First-principles data

We ran HSE06-D3(BJ)//r²SCAN+rVV10 on aniline adsorbed on dried a-SiO2 substrate with strained Si exposed at the surface and free OH at 1.4 groups/nm² (cell footprint 1.45 nm²) (remark: not checked against measurements; one patch of a glass that a learned potential made; the slab has a lower form) and found that its molecular adsorption energy (negative if bound) is -1.85 eV.
We ran r²SCAN+rVV10 on (cyclopentadienyl)tris(dimethylamido)hafnium adsorbed on a full inhibitor layer of benzaldehyde (bound by benzaldehyde → C7H5O* + ½ H2; 2.0 per nm²), less one molecule per cell, on clean W(110) (cell footprint 1.48 nm²) (remark: not checked against measurements) and found that its molecular adsorption energy (negative if bound) is -2.37 eV.
We ran rev-vdW-DF2//r²SCAN+rVV10 on pentakis(dimethylamido)tantalum adsorbed on a full inhibitor layer of butanethiol (bound by BuSH → C4H9S* + ½ H2; 5.7 per nm²) on clean Ru(0001) (cell footprint 1.57 nm²) (remark: not checked against measurements) and found that its molecular adsorption energy (negative if bound) is -0.57 eV.
We ran HSE06-D3(BJ)//r²SCAN+rVV10 on bis(ethylcyclopentadienyl)ruthenium adsorbed on a full inhibitor layer of butyltrihydroxysilane (bound by Si(nBu)(OH)3 + NH2* → SiC4H11O3* + NH3; 3.4 per nm²) on amorphous Si3N4 with 4.3 NH2 and 4.3 NH per 100 Å² of surface (cell footprint 1.16 nm²) (remark: not checked against measurements; one patch of a glass that a learned potential made; the slab has a lower form) and found that its molecular adsorption energy (negative if bound) is -0.92 eV.